Q: What does r2SCAN+rVV10 give for In3AlGeSiAs4 (Cm)?
A: The bulk modulus is 66 GPa.

Q: What does r2SCAN give for LiSc<sub>5</sub>Zr<sub>3</sub>N<sub>9</sub> (Cm, monoclinic)?
A: The bulk modulus is 211 GPa.

Q: What does r2SCAN give for K<sub>7</sub>WMo<sub>7</sub>O<sub>24</sub> (R3m, rhombohedral)?
A: The bulk modulus is 209 GPa.

Task: estimate the r2SCAN+rVV10 result for Ba<sub>2</sub>CaBi<sub>2</sub> (Cmc2<sub>1</sub>, orthorhombic).
Answer: bulk modulus 26 GPa

Q: What does r2SCAN give for Mg<sub>2</sub>HgCdZn<sub>2</sub>As<sub>4</sub> (I4<sub>1</sub>cd, tetragonal)?
A: The bulk modulus is 52 GPa.

Task: estimate the r2SCAN result for Ta<sub>2</sub>O<sub>3</sub>F<sub>3</sub> (R-3m, rhombohedral).
Answer: bulk modulus 165 GPa

Task: estimate the r2SCAN+rVV10 result for BPH<sub>4</sub> (Pmmn, orthorhombic).
Answer: bulk modulus 18 GPa

Q: What does r2SCAN+U give for FeTi<sub>6</sub>SbO<sub>16</sub> (C2/m, monoclinic)?
A: The bulk modulus is 226 GPa.

Q: What does r2SCAN give for Ba<sub>15</sub>SrBi<sub>8</sub>Al<sub>8</sub>O<sub>48</sub> (F-43m, cubic)?
A: The bulk modulus is 147 GPa.

Q: What does r2SCAN+U give for potassium ferrate(VI) (Pnma, orthorhombic)?
A: The bulk modulus is 32 GPa.

Task: estimate the r2SCAN+U result for Mg<sub>3</sub>Ni<sub>4</sub>O<sub>8</sub> (P1, triclinic).
Answer: bulk modulus 168 GPa

Task: estimate the PBEsol result for TiCrTc<sub>2</sub> (Fm-3m, cubic).
Answer: bulk modulus 262 GPa

Task: estimate the r2SCAN result for Bi<sub>3</sub>IrO<sub>7</sub> (Cmcm, orthorhombic).
Answer: bulk modulus 150 GPa

Task: estimate the r2SCAN result for MgAl<sub>2</sub>SiF<sub>12</sub> (R-3, rhombohedral).
Answer: bulk modulus 47 GPa

Task: estimate the r2SCAN result for SnGe2O6 (P-31m).
Answer: bulk modulus 232 GPa

Task: estimate the r2SCAN+rVV10 result for bismuth oxysulfide (Pnnm, orthorhombic).
Answer: bulk modulus 67 GPa

Q: What does r2SCAN give for Sc<sub>4</sub>Nb<sub>5</sub>C<sub>4</sub>N<sub>5</sub> (P-3m1, trigonal)?
A: The bulk modulus is 265 GPa.

Task: estimate the r2SCAN result for Re<sub>4</sub>Os<sub>2</sub>Ir (P6<sub>3</sub>/mmc, hexagonal).
Answer: bulk modulus 401 GPa

Q: What does r2SCAN give for WTa2CN2 (P3m1)?
A: The bulk modulus is 369 GPa.

Q: What does r2SCAN give for Mg<sub>2</sub>AlVO<sub>6</sub> (R3, rhombohedral)?
A: The bulk modulus is 178 GPa.

Q: What does r2SCAN give for Zr<sub>2</sub>Al<sub>5</sub>Si (C2/m, monoclinic)?
A: The bulk modulus is 114 GPa.

Q: What does PBEsol give for HfTi<sub>3</sub>Nb<sub>2</sub>Sb<sub>2</sub> (Pmm2, orthorhombic)?
A: The bulk modulus is 145 GPa.

Task: estimate the r2SCAN result for Mg<sub>5</sub>Ga<sub>6</sub>O<sub>14</sub> (Pmma, orthorhombic).
Answer: bulk modulus 175 GPa

Q: What does r2SCAN give for Na2HfO3 (C2/m)?
A: The bulk modulus is 95 GPa.